Q: What does ωB97M-V/C-PCM//B3LYP-D4 with no outer waters and a literature proton hydration energy give for the aqueous equilibrium [TiCl(OH)3(H2O)2] ⇌ [TiCl(OH)4]⁻ + H2O + H⁺ (remark: the same calculation in ωB97M-V/SMD missed its lab check)?
A: The pKa value at 25 °C is 1.0.

Q: What does LC-ωPBE-D3(BJ)/SMD//B3LYP-D4 with no outer waters and a literature proton hydration energy give for the acid–base equilibrium C$_{2}$HO$_{4}$⁻ ⇌ H⁺ + C$_{2}$O$_{4}$²⁻ in aqueous medium (ligand, in any protonation state: oxalate) (remark: the same calculation in ωB97M-V/SMD missed its lab check; the method's mean absolute error on like measurements is 3.8 log units)?
A: The pKa value at 25 °C is 10.1.